YAgSSe (Cmm2)
functional: r2SCAN+D3(BJ)-ATM
E − E(P21): 0.23 meV per atom